Calculated properties

At the r2SCAN+rVV10 level, BaSnS3 [Pnma] shows a main component Vzz of the EFG tensor at Ba of -7.90 ×10²¹ V/m², a η of the EFG at Ba of 0.15, a Ba quadrupolar coupling magnitude of 45.1 MHz, a maximum barium nuclear quadrupole resonance (NQR) frequency of 22.6 MHz, a main component Vzz of the EFG tensor at Sn of -8.34 ×10²¹ V/m² and a η of the EFG at Sn of 0.51.
According to r2SCAN, La3TeO6Cl3 [P6_3/m, No. 176] has a main component Vzz of the EFG tensor at Cl of -3.22 ×10²¹ V/m², a η of the EFG at Cl of 0.47, a Cl quadrupolar coupling magnitude of 6.36 MHz, a maximum chlorine nuclear quadrupole resonance (NQR) frequency of 3.29 MHz, a main component Vzz of the EFG tensor at O of 10.3 ×10²¹ V/m² and a η of the EFG at O of 0.26.
At the r2SCAN+rVV10 level, La6Sb3As2P [C2/m, No. 12] shows a main component Vzz of the EFG tensor at As of -0.54 ×10²¹ V/m², a η of the EFG at As of 0.44, an As quadrupolar coupling magnitude of 4.03 MHz, a maximum arsenic nuclear quadrupole resonance (NQR) frequency of 2.08 MHz, a main component Vzz of the EFG tensor at P of -0.26 ×10²¹ V/m² and a η of the EFG at P of 0.80.
According to r2SCAN, ScCuSi [P6_3mc, No. 186] has a main component Vzz of the EFG tensor at Sc of -0.93 ×10²¹ V/m², a η of the EFG at Sc of 0.00, a Sc quadrupolar coupling magnitude of 4.96 MHz, a maximum scandium nuclear quadrupole resonance (NQR) frequency of 1.06 MHz, a main component Vzz of the EFG tensor at Cu of 0.93 ×10²¹ V/m² and a η of the EFG at Cu of 0.00.
According to r2SCAN, CrGe [P213] has a main component Vzz of the EFG tensor at Cr of 0.87 ×10²¹ V/m², a η of the EFG at Cr of 0.27, a Cr quadrupolar coupling magnitude of 3.15 MHz, a maximum chromium nuclear quadrupole resonance (NQR) frequency of 1.60 MHz, a main component Vzz of the EFG tensor at Ge of -8.94 ×10²¹ V/m² and a η of the EFG at Ge of 0.44.
According to r2SCAN, Ba2Pt3CuSi4 [P-4m2, No. 115] has a main component Vzz of the EFG tensor at Ba of 2.78 ×10²¹ V/m², a η of the EFG at Ba of 0.42, a Ba quadrupolar coupling magnitude of 15.9 MHz, a maximum barium nuclear quadrupole resonance (NQR) frequency of 8.17 MHz, a main component Vzz of the EFG tensor at Cu of 1.07 ×10²¹ V/m² and a η of the EFG at Cu of 0.00.
At the r2SCAN+rVV10 level, K2Rh2USe6 [C2/m, No. 12] shows a main component Vzz of the EFG tensor at K of -2.85 ×10²¹ V/m², a η of the EFG at K of 0.23, a K quadrupolar coupling magnitude of 4.15 MHz, a maximum potassium nuclear quadrupole resonance (NQR) frequency of 2.10 MHz, a main component Vzz of the EFG tensor at Rh of 0.86 ×10²¹ V/m² and a η of the EFG at Rh of 0.72.
According to r2SCAN, LaPt2Ga2 [I4/mmm, No. 139] has a main component Vzz of the EFG tensor at La of 11.1 ×10²¹ V/m², a η of the EFG at La of 0.00, a La quadrupolar coupling magnitude of 55.1 MHz, a maximum lanthanum nuclear quadrupole resonance (NQR) frequency of 11.8 MHz, a main component Vzz of the EFG tensor at Ga of -2.03 ×10²¹ V/m² and a η of the EFG at Ga of 0.00.
At the r2SCAN level, Sr2IrB10 [Pbam] shows a main component Vzz of the EFG tensor at Sr of 3.74 ×10²¹ V/m², a η of the EFG at Sr of 0.08, a Sr quadrupolar coupling magnitude of 27.6 MHz and a maximum strontium nuclear quadrupole resonance (NQR) frequency of 4.59 MHz.
At the r2SCAN level, LaRhN3 [Cmmm] shows a main component Vzz of the EFG tensor at La of 8.10 ×10²¹ V/m², a η of the EFG at La of 0.23, a La quadrupolar coupling magnitude of 40.4 MHz, a maximum lanthanum nuclear quadrupole resonance (NQR) frequency of 8.60 MHz, a main component Vzz of the EFG tensor at Rh of 3.16 ×10²¹ V/m² and a η of the EFG at Rh of 0.07.
According to r2SCAN+rVV10, Rb2MnSnTe4 [Fddd] has a main component Vzz of the EFG tensor at Rb of -1.99 ×10²¹ V/m², a η of the EFG at Rb of 0.85, a Rb quadrupolar coupling magnitude of 6.43 MHz, a maximum rubidium nuclear quadrupole resonance (NQR) frequency of 3.59 MHz, a main component Vzz of the EFG tensor at Mn of -0.63 ×10²¹ V/m² and a η of the EFG at Mn of 0.26.
At the r2SCAN level, UCoGe [Pnma, No. 62] shows a main component Vzz of the EFG tensor at Co of 5.94 ×10²¹ V/m², a η of the EFG at Co of 0.32, a Co quadrupolar coupling magnitude of 60.3 MHz, a maximum cobalt nuclear quadrupole resonance (NQR) frequency of 12.8 MHz, a main component Vzz of the EFG tensor at Ge of 4.36 ×10²¹ V/m² and a η of the EFG at Ge of 0.09.
At the r2SCAN level, Ca2Au3Ga [Cm, No. 8] shows a main component Vzz of the EFG tensor at Ga of 5.98 ×10²¹ V/m², a η of the EFG at Ga of 0.15, a Ga quadrupolar coupling magnitude of 24.7 MHz and a maximum gallium nuclear quadrupole resonance (NQR) frequency of 12.4 MHz.
At the r2SCAN+rVV10 level, Sr7Bi3N2 [Cmmm, No. 65] shows a main component Vzz of the EFG tensor at N of -0.96 ×10²¹ V/m², a η of the EFG at N of 0.43, a N quadrupolar coupling magnitude of 0.473 MHz and a maximum nitrogen nuclear quadrupole resonance (NQR) frequency of 0.406 MHz.
According to r2SCAN+U, Ba3CeCr2O9 [C2, No. 5] has a main component Vzz of the EFG tensor at Cr of -5.01 ×10²¹ V/m², a η of the EFG at Cr of 0.59, a Cr quadrupolar coupling magnitude of 18.2 MHz and a maximum chromium nuclear quadrupole resonance (NQR) frequency of 9.60 MHz.
According to r2SCAN, Sr2MgRhO5 [Cmc2_1, No. 36] has a main component Vzz of the EFG tensor at Mg of 2.31 ×10²¹ V/m², a η of the EFG at Mg of 0.37, a Mg quadrupolar coupling magnitude of 11.1 MHz, a maximum magnesium nuclear quadrupole resonance (NQR) frequency of 3.25 MHz, a main component Vzz of the EFG tensor at Rh of -8.22 ×10²¹ V/m² and a η of the EFG at Rh of 0.78.